{"formula": "N2H4 adsorbed on Rh(211)", "xc": "rev-vdW-DF2", "change in zero-point energy upon adsorption [eV]": 0.08, "net adsorbate charge (Bader partitioning of the electron density) [e]": 0.24, "adsorption-induced work function change at a coverage of one adsorbate per 1.07 nm² [eV]": -1.40, "largest harmonic frequency of the adsorbed species [1/cm]": 3419}
{"formula": "SiO2(101) (α-cristobalite, single SiOH: 4.9 nm⁻²)", "case": "C atom (in C7H19HfN2O; bonded to 2 H, N and C; one of 2 alike) of the adsorbed product of the step O-Hf(NEtMe)3* + MeOH → O-Hf(NEtMe)2(OMe)* + HNEtMe (earlier: Hf(NEtMe)4 binds at O-H and loses NEtMe as HNEtMe), θ = 0.61 nm⁻²", "xc": "HSE06 ΔSCF on r2SCAN+rVV10 geometries", "remark": "its lab check passed, but had no case like this; the product may have lower forms", "C 1s BE (vs. E_vac of the adsorbate-free surface, one-point calibration to experiment) [eV]": 290.58}
{"formula": "P42/nmc-phase Hf0.5Zr0.5O2 whose cation sites are 3.12% Sr and whose O sites are 1.56% vacant, the vacancies compensating the dopant", "case": "stress-free, Zr16Hf15SrO63 SQS supercell, one configuration", "xc": "DFT-LDA", "remark": "not checked against measurements; the tetragonal cell is distorted, and is tetragonal only on average", "pseudocubic lattice parameter, shortest axis [Å]": 5.036, "intermediate edge length of the pseudocubic cell [Å]": 5.037, "longest edge of the pseudocubic cell [Å]": 5.109}
{"formula": "a shorted capacitor of wurtzite GaN (0001) between B-ended ZrB2(0001) electrodes", "case": "8 cation planes thick, AlB2-type ZrB2 strained to fit the film, abrupt single-domain model", "xc": "r2SCAN+rVV10", "remark": "the same calculation in HSE06 missed its lab check; sensitive to the k-mesh; a band edge is near the Fermi level in r2SCAN+rVV10, so carriers may spill into the film; in GaN, electron barriers came out too high and hole barriers too low", "Schottky barrier for electrons ΦBn (P away from the contact) [eV]": 0.10, "electron barrier Φe at the interface with positive bound polarization charge [eV]": 1.42, "Φp (P pointing away from the interface) [eV]": 2.19, "hole injection barrier at the electrode to which the polarization points [eV]": 0.87}
{"formula": "gaseous GaBr3(SMe2)", "case": "name: tribromo(dimethyl sulfide)gallium", "xc": "ωB97M-V//ωB97X-D3(BJ)", "weight of Br-centered 4p orbitals in the fragmented anion's excess-electron orbital [%]": 40, "weight of Ga-centered 4s orbitals in the fragmented anion's excess-electron orbital [%]": 34, "weight of Ga-centered 4p orbitals in the fragmented anion's excess-electron orbital [%]": 19, "portion of the attached electron's MO in the fragmented anion not spanned by the occupied free-atom shells [%]": 7, "spatial extent (rms radius) of the excess-electron orbital in the fragmented anion [Å]": 2.2}
{"formula": "AlCl3 adsorbed on the Cl-precovered (7.5 nm⁻²), Al/Ni-terminated NiAl(110) surface", "case": "surface cell area 0.94 nm²", "xc": "optB88-vdW//rev-vdW-DF2", "remark": "the same calculation in rev-vdW-DF2 missed its lab check on clean surfaces; the layer rearranges into a higher form than its reference, and a lower one may exist; an adsorbed state may be short-lived", "adsorption energy ΔE_ads (exothermic negative) [eV]": -0.55, "change in adsorption energy relative to the clean surface (positive = weaker binding) [eV]": 1.19}
{"formula": "4H-SiC", "case": "C interstitial paired with Si-site Sc, 4H polytype, charge -1, Cs symmetry, local vibrational mode: the 2nd highest of 3, mainly a stretch of Si-C", "xc": "r²SCAN", "remark": "may lie within the host's longitudinal optical band", "harmonic vibrational wavenumber [1/cm]": 986, "harmonic frequency with ¹³C substituted for ¹²C at the defect C atom [1/cm]": 972}
{"formula": "gaseous NbOF3", "case": "name: trifluorooxoniobium", "xc": "CCSD(T)//ωB97X-D3(BJ)", "remark": "not checked against measurements", "vertical ionization energy [eV]": 13.42, "adiabatic ionisation potential (AIP) [eV]": 12.42, "electron affinity (vertical) [eV]": -0.06, "AEA [eV]": 1.10, "E(neutral) − E(anion) at the anion's equilibrium geometry [eV]": 2.05}
{"formula": "SiCl3I adsorbed on Si-terminated HfSi(210) (axes b < c < a)", "xc": "rev-vdW-DF2", "remark": "this method missed its lab check on binding energies; an adsorbate has partly split", "adsorption Gibbs free energy ΔG_ads(T, p) at T = 200 °C and p = 10 Pa, harmonic approximation [eV]": -0.88, "adsorption Gibbs free energy ΔG_ads(T, p) at T = 300 °C and p = 10 Pa, harmonic approximation [eV]": -0.62, "adsorption Gibbs free energy ΔG_ads(T, p) at T = 400 °C and p = 10 Pa, harmonic approximation [eV]": -0.37}
{"formula": "the gas-phase ion-pair formation e⁻ + SeO2(OH) → SeO2⁺ + OH⁻ + e⁻", "xc": "r2SCAN-D4//ωB97X-D3(BJ)", "remark": "not checked against measurements", "minimum energy thermochemically required for the reaction at 0 K [eV]": 11.07}
{"formula": "gas-phase EI fragmentation LaOBr + e⁻ → [LaO]⁺ + Br + 2e⁻", "xc": "r2SCAN-D4//ωB97X-D3(BJ)", "remark": "not checked against measurements", "minimum energy thermochemically required for the reaction at 0 K [eV]": 9.63}
{"formula": "OH neutral loss (RhF(OH)⁻ → RhF⁻, gas phase)", "xc": "ωB97M-V//ωB97X-D3(BJ)", "remark": "not checked against measurements; a ground state's spin is unsure", "0 K dissociation energy [eV]": 4.41}
{"formula": "the reactant complex of the gas-phase ligand exchange WO2Cl2 + Al(CH3)3 → WO2(CH3)Cl + Al(CH3)2Cl", "case": "singlet", "xc": "r2SCAN-D4//ωB97X-D3(BJ)", "remark": "not checked against measurements", "ΔH_298 with respect to the isolated reactants [kJ/mol]": -63.4}
{"formula": "the gas-phase dissociative electron attachment e⁻ + WF2Cl → WFCl⁻ + F", "xc": "PBE0-D3(BJ)//ωB97X-D3(BJ)", "remark": "not checked against measurements; a ground state's spin is unsure", "minimum energy thermochemically required for the reaction at 0 K [eV]": 4.04}
{"formula": "perovskite-phase NaTaO3", "case": "(001)-oriented film under 0% biaxial strain, Pnma phase, pseudocubic axes with a ≤ b", "xc": "GGA-PBEsol", "remark": "the same calculation in PBEsol on the r2SCAN+rVV10 structure missed its lab check", "optical dielectric constant along the a axis": 5.27, "high-frequency dielectric constant along b": 5.26, "optical-frequency dielectric constant for E ∥ c": 5.26}
{"formula": "ionization of [Cd(C6H5N3)(H2O)5]²⁺ in water to H⁺ and the conjugate base [Cd(C6H4N3)(H2O)5]⁺", "case": "ligand, in any protonation state: benzotriazole", "xc": "r2SCAN-D4/SMD//B3LYP-D4 with 12 explicit outer waters", "remark": "the same calculation in ωB97M-V/SMD missed its lab check; the method's mean absolute error on like measurements is 2.6 log units", "pK_a at 25 °C": 5.2}
{"formula": "isolated system of one neutral hydrogen atom and one neutral zinc atom", "case": "most stable electronic state found, E = 0 for the dissociated atoms", "xc": "scalar-relativistic PBE0", "remark": "not checked against measurements", "interatomic potential at 0.6 Å [eV]": 36.31, "interatomic potential at 0.7 Å [eV]": 21.55, "interatomic potential at 0.8 Å [eV]": 12.79, "interatomic potential at 0.9 Å [eV]": 7.352, "interatomic potential at 1 Å [eV]": 3.925, "interatomic potential at 1.1 Å [eV]": 1.776}
{"formula": "Si(100)-(2×1), with one H on each dimer atom, after replacing 5.1 H per nm² by F", "case": "reaction H(surface) + HF(g) → F(surface) + H2(g), 1.18 nm² cell", "xc": "RPBE//r2SCAN+rVV10", "remark": "r2SCAN+rVV10 missed its lab check on metals", "ΔEr averaged over coverage from 0 to this value [eV]": -0.82, "mean energy change of the reaction on going from 3.4 nm⁻² to this coverage [eV]": -0.78}
{"formula": "OH-terminated amorphous HfO2 (6.7 OH nm⁻²)", "case": "surface O atom (bonded to Hf, and to C of the adsorbate; accepting an H bond from O; 1.7 Å below the adsorbate-free surface's top heavy atom) beside intact adsorbed CF3COOH, θ = 0.84 nm⁻²", "xc": "HSE06 ΔSCF on r2SCAN+rVV10 geometries", "remark": "its lab check passed, but had no case like this; one small patch, and a learned potential made the glass; at best metastable, as a reacted form is lower; a bond of the surface opens", "O 1s BE (vs. E_vac of the adsorbate-free surface, one-point calibration to experiment) [eV]": 536.13, "O 1s CLS relative to the substrate component [eV]": 1.79}
{"formula": "Co substituting for Cu at the Σ5 (310)[001] symmetric tilt grain boundary in θ-CuAl2", "case": "solute replacing Cu at 2.0 Å from the GB plane, coverage of 1 atom per 0.91 nm²", "xc": "r²SCAN", "remark": "not checked against measurements", "segregation energy from substitutional solution in the CuAl2 bulk (negative when the solute is bound) [eV]": -0.09}
{"formula": "a-In–Ga–Zn–O with cation ratio In:Ga:Zn = 2:1:2", "case": "In atom (neighbours O at 2.16, 2.16, 2.16, 2.18, 2.27 and 2.38 Å; nearest metal Ga at 2.97 Å; 2.6 Å from the defect) at interstitial H (charge +1; as a hydroxyl; nearest metals In at 2.6 Å, In at 2.7 Å, Zn at 2.7 Å, Zn at 2.8 Å and Zn at 3.0 Å)", "xc": "r2SCAN ΔSCF", "remark": "not checked against measurements; a learned potential made the glass; without the cell's charged background, about 0.2 eV higher per unit of positive charge", "In 3d binding energy relative to the average for indium in the defect-free film [eV]": 0.24}
{"formula": "free-standing (100) slab of monoclinic (P21/c) ZrO2 with 6 cation layers", "case": "3 H2O adsorbed on each surface per 28 Å² cell", "xc": "r2SCAN+rVV10", "remark": "not checked against measurements", "avg. bond length of surface O (CN = 4) [Å]": 2.19, "average Bader charge of 4-fold coordinated surface O [e]": -1.36, "⟨dM–OH⟩ for 1-coordinate surface OH [Å]": 2.04, "average Bader charge of surface OH bonded to 1 cation [e]": -0.66, "average M–OH bond length for surface OH coordinated to 2 cations [Å]": 2.15, "mean net Bader charge of OH bridging 2 cations at the surface [e]": -0.68}
{"formula": "gaseous Ru(chd)(CO)2", "case": "name: dicarbonyl(1,3-cyclohexadiene)ruthenium", "xc": "PBE0-D3(BJ)//ωB97X-D3(BJ)", "remark": "not checked against measurements", "vertical ionization energy [eV]": 7.88, "adiabatic ionisation potential (AIP) [eV]": 6.86, "electron affinity (vertical) [eV]": 0.92, "AEA [eV]": 1.23, "E(neutral) − E(anion) at the anion's equilibrium geometry [eV]": 1.45}
{"formula": "the aqueous cleavage of the Si-Ge bond of SiH2(GeH3)-GeH3 (a cluster model of SiGe) by HF2⁻", "case": "3 further explicit waters, etchant at 1 mol/L, associative path", "xc": "LC-ωPBE-D3(BJ)/SMD//B3LYP-D4", "remark": "this method missed its lab check; the change with temperature is unreliable; rough, as its top isn't a saddle; ωB97M-V's barriers for Ge and SiGe are far above those from measured etch rates", "common logarithm of the transition-state theory (TST) rate per bond per second in 1 molar etchant at 80 °C": -3.5}
{"formula": "aqueous cleavage of the Si-Si bond of Si(OH)-Si across the dimer of a nine-atom cage cut from Si(100) and capped with H (a cluster model of silicon) by HF", "case": "3 additional explicit water molecules, 1 M etchant, associative mechanism", "xc": "PBE0-D3(BJ)/SMD//B3LYP-D4", "remark": "this method missed its lab check; in ωB97M-V/SMD it lies below a neighboring minimum, so is no barrier from that side", "G(TS1) − ΣG(isolated reactants) at 25 °C (Si–F bond formation and 2 H transfers) [kJ/mol]": 51.7}
{"formula": "isolated system of one neutral scandium atom and one neutral cesium atom", "case": "lowest electronic state found, unrestricted calculation", "xc": "scalar-relativistic LDA", "remark": "unlike r2SCAN's", "Nα − Nβ at R = 0.35 Å": 4, "Nα − Nβ at R = 1 Å": 2, "Nα − Nβ at R = 1.4 Å": 2}
{"formula": "melt-quenched amorphous InGaZnO4 (quench rate 3 K/ps)", "case": "O atom (bonded to 2 In, 1 Ga and 1 Zn at 1.93 to 2.22 Å), sample 2, generated by quenching, no defect introduced", "xc": "r²SCAN", "remark": "such values missed their lab check; a learned potential made the glass", "¹⁷O quadrupole coupling constant (C_Q) [MHz]": 2.38, "electric field gradient asymmetry parameter": 0.51}
{"formula": "A15 Mo3Si", "sg": "Pm-3n", "xc": "r²SCAN", "remark": "not checked against measurements", "product of bulk resistivity and electron mean free path, ρ₀λ, for constant mean free path [×10⁻¹⁶ Ω m²]": 9.61}
{"formula": "isolated system of one neutral silver atom and one neutral tungsten atom", "case": "minimum-energy electronic state among those found", "xc": "scalar-relativistic r2SCAN", "energy of the next electron configuration found above the lowest at 1.5 Å separation [eV]": 0.52, "energy of the next electron configuration found above the lowest at 1.6 Å separation [eV]": 0.92}
{"formula": "amorphous Si3N4, surface groups: 4.3 NH2/nm² + 4.3 NH/nm²", "case": "reaction N-H* + PCl3 → N-PCl2* + HCl, 1.16 nm² surface unit cell, gas-phase pressure of 10 Pa", "xc": "transition-state theory on r2SCAN+rVV10", "remark": "this method missed its lab check on sticking probabilities; its edge-sharing tetrahedra may be unusually reactive; one patch of a glass that a learned potential made; the adsorbed by-product has given its proton to another atom; the adsorbed molecule has a nearly broken bond; the slab has a lower form", "log10 of the net rate per site in s⁻¹ at 150 °C, ignoring competing reactions": 4.2, "log10 of the net rate per site in s⁻¹ at 250 °C, ignoring competing reactions": 3.6, "log10 of the net rate per site in s⁻¹ at 350 °C, ignoring competing reactions": 3.1, "log10 of the net rate per site in s⁻¹ at 450 °C, ignoring competing reactions": 2.6}
{"formula": "interstitial carbon near the interfaces of SiO2 on the polar basal faces of 4H-SiC", "case": "0.9 Å into amorphous SiO2 from interface 2 (C face, (000-1), of 4H-SiC), bonded to 2 O + 1 Si at charge +1 and to 2 O + 2 Si at charge -2", "xc": "HSE", "remark": "one site in one model; one charge is only metastable; includes a wider rearrangement of the stack; the defect moves or rebonds away from this site; its depth differs with its charge; this method missed its lab check", "Et − Ev (0/-1), 4H-SiC [eV]": 3.39, "0/-1 transition level below the CBM of 4H-SiC [eV]": -0.26, "defect level (0/-1) above EV of a-SiO2 [eV]": 5.70, "EC − Et (0/-1, a-SiO2) [eV]": 1.77}
{"formula": "adsorbed ZnO on W(110)", "xc": "rev-vdW-DF2", "remark": "this method missed its lab check; some starts fell apart, so it may be short-lived", "formation energy relative to Zn(s), H2O(g) and H2(g) [eV]": -1.09}